crystal; system; method; remark; energetically favoured charge state with EF at the top of the Al0.25Ga0.75N valence band [e]; q (EF at Al0.25Ga0.75N CBM) [e]
nitrogen vacancy near the Al2O3/Al0.25Ga0.75N(0001) interface; d = 6.1 Å from interface 2 into Al0.25Ga0.75N, (000-1) N-face of Al0.25Ga0.75N abutting Al2O3, NN: 1 Al + 3 Ga; TASK; "one site in one model; shallow levels aren't counted"; 3; -1
a Ga dangling bond (backed by three N) near the interface of Si3N4 on the polar faces of Al0.25Ga0.75N; 0.6 Å into the Al0.25Ga0.75N from interface 1, the metal face, (0001), of Al0.25Ga0.75N against Si3N4; HSE06 hybrid DFT; "one site in one model; shallow levels aren't counted; the defect moves or rebonds away from this site"; 1; -1